{"compound": "AmB4O8", "space_group": "C2/c", "method": "r²SCAN", "Am 6d PDOS per atom integrated over occupied states": 1.2, "occupied Am 6d band center relative to the valence band maximum [eV]": -3.54, "Am 5f PDOS per atom integrated over occupied states": 5.8, "occupied Am 5f band center relative to the valence band maximum [eV]": -1.23, "B 2p PDOS per atom integrated over occupied states": 1.1, "occupied B 2p band center relative to the valence band maximum [eV]": -6.24}
{"compound": "Y10NiCd3", "space_group": "P63/mmc", "method": "r²SCAN", "mean Y Bader volume [Å³]": 23.0, "mean Ni Bader volume [Å³]": 33.5, "mean Cd Bader volume [Å³]": 39.2}
{"compound": "SrPd3Sb", "space_group": "Imma, #74", "method": "r²SCAN", "mean interband ε″ (800–2500 nm)": 21}
{"compound": "TmZrSb", "space_group": "I4/mmm, #139", "method": "r²SCAN", "plasma energy [eV]": 3.40, "Fermi velocity v_F (rms) [×10⁵ m/s]": 3.36, "resistivity–mean free path product (ρλ) [×10⁻¹⁶ Ω m²]": 16.0, "lowest Drude plasma frequency [eV]": 2.76, "largest intraband plasma frequency [eV]": 3.68, "figure of merit ρλ along the optimal transport axis [×10⁻¹⁶ Ω m²]": 13.8}
{"compound": "CH5ClNO3PZn", "space_group": "P2_1/c, #14", "method": "r2SCAN+rVV10", "linear pressure coefficient of E_g [meV/GPa]": 74.6, "calculated band-gap deformation potential dE_g/d ln V [eV]": -2.48, "calculated a_V (lowest direct gap) [eV]": -2.34, "bulk modulus B [GPa]": 33.3}
{"compound": "NbNiCu", "space_group": "P6/mmm, #191", "method": "r²SCAN", "ρλ along the worst axis [×10⁻¹⁶ Ω m²]": 8.74}
{"compound": "Pd3Cu4Ag", "space_group": "I4/mmm, #139", "method": "r²SCAN", "plasma energy [eV]": 5.57, "Fermi velocity v_F (rms) [×10⁵ m/s]": 8.39, "resistivity–mean free path product (ρλ) [×10⁻¹⁶ Ω m²]": 13.6, "lowest Drude plasma frequency [eV]": 5.51, "largest intraband plasma frequency [eV]": 5.70, "figure of merit ρλ along the optimal transport axis [×10⁻¹⁶ Ω m²]": 12.9}
{"compound": "C10H20ClNO3", "space_group": "Cc, #9", "method": "r2SCAN+rVV10 shifted to the HSE06 gap", "refractive index n for 589 nm light polarised at 6° to the c axis": 1.61, "n (λ = 589 nm, E nearly ⊥ bc)": 1.62, "refractive index n_b at 589 nm": 1.64}
{"compound": "WMo2", "space_group": "Fmmm, #69", "method": "r²SCAN", "ε_2 at 0.5 eV excluding the intraband (Drude) term": 25, "ε_2 at 0.75 eV excluding the intraband (Drude) term": 24, "ε_2 at 1 eV excluding the intraband (Drude) term": 22, "ε_2 at 1.25 eV excluding the intraband (Drude) term": 18, "ε_2 at 1.5 eV excluding the intraband (Drude) term": 20, "ε_2 at 2 eV excluding the intraband (Drude) term": 30}
{"compound": "TiPd5Sn", "space_group": "P4/mmm, #123", "method": "r²SCAN", "principal component of the electric field gradient at the titanium site [×10²¹ V/m²]": -0.32, "η of the EFG at Ti": 0.00, "magnitude of the Ti quadrupole coupling constant [MHz]": 1.93, "highest Ti NQR frequency [MHz]": 0.413, "principal component of the electric field gradient at the tin site [×10²¹ V/m²]": -7.98, "η of the EFG at Sn": 0.00}
{"compound": "RbCuZrSe2S", "space_group": "Cmcm, #63", "method": "r²SCAN", "occupied Se 4p band center relative to the valence band maximum [eV]": -2.92, "S 3p PDOS per atom integrated over occupied states": 4.9, "occupied S 3p band center relative to the valence band maximum [eV]": -3.67}
{"compound": "Ag3Cu2Se4", "space_group": "P-1, #2", "method": "r²SCAN", "PDOS(E_F) of silver 4d orbitals per eV per atom of Ag": 0.18, "PDOS(E_F) of copper 3d orbitals per eV per atom of Cu": 0.54, "PDOS(E_F) of selenium 4p orbitals per eV per atom of Se": 0.85}
{"compound": "PbMgMnCl6", "space_group": "P-31c, #163", "method": "r2SCAN+U+rVV10", "nearest-neighbour bond length d(Mg–Cl) [angstrom]": 2.50, "nearest-neighbour bond length d(Mn–Cl) [angstrom]": 2.53, "nearest-neighbour bond length d(Pb–Cl) [angstrom]": 2.89}
{"compound": "InHfSe2", "space_group": "R3m, #160", "method": "r2SCAN+rVV10", "Re(ε) at 633 nm": 8.9, "optical dielectric constant (imaginary part, 633 nm)": 3.6}
{"compound": "Sr2GaSi", "space_group": "P2_1/m, #11", "method": "r²SCAN", "modulus of elasticity in shear [GPa]": 29.4, "Young's modulus (Y) [GPa]": 70.7, "ν": 0.20, "crystal density [g/cm³]": 3.85, "bulk modulus B [GPa]": 39.3, "elastic anisotropy (universal index)": 0.21}
{"compound": "C16H13N3O2", "space_group": "P-1, #2", "method": "r2SCAN+rVV10", "E_above_hull [meV per atom]": 323, "cohesion energy [eV atom⁻¹]": 5.11, "crystal density [g/cm³]": 1.45}
{"compound": "Ba2BeO3", "space_group": "Cmce", "method": "r²SCAN", "volume per atom [A^3/atom]": 15.6}
{"compound": "CH5BN2S", "space_group": "Pnma, #62", "method": "r2SCAN+rVV10", "E_above_hull [meV per atom]": 264, "cohesion energy [eV atom⁻¹]": 4.10, "crystal density [g/cm³]": 1.40}
{"compound": "ZnMo2O4", "space_group": "Fd-3m", "method": "r2SCAN+U shifted to the HSE06 gap", "long-wavelength limit of the optical refractive index n_∞": 2.25, "ε_inf": 5.05, "optical constant n at 589 nm": 2.34, "direct absorption edge (α = 1 μm⁻¹) [eV]": 3.09, "calculated excess of the optical onset over the energy gap [eV]": 0.65, "direct absorption edge (α = 10 μm⁻¹) [eV]": 3.76}
{"compound": "AgPtF6", "space_group": "P-1, #2", "method": "r²SCAN", "enthalpy of formation [eV atom⁻¹]": -1.47}
{"compound": "Sr2CrTaO6", "space_group": "I4/m, #87", "method": "r2SCAN+U", "electron effective mass [m_e]": 0.69}
{"compound": "Cs3TlZn2Br8", "space_group": "P-3m1, #164", "method": "r2SCAN+rVV10", "calculated minimum direct band gap with spin-orbit coupling [eV]": 3.77}
{"compound": "Sr2ZnSbAs", "space_group": "Cmc2_1, #36", "method": "r2SCAN+rVV10", "average Bader charge of Sr [e]": 1.40, "average Bader charge of Zn [e]": 0.27, "average Bader charge of Sb [e]": -1.51, "average Bader charge of As [e]": -1.56}
{"compound": "Mg2Ir2Ga", "space_group": "P4/mbm, #127", "method": "r²SCAN", "ε_2 at 3 eV excluding the intraband (Drude) term": 11, "ε_2 at 5 eV excluding the intraband (Drude) term": 9.2}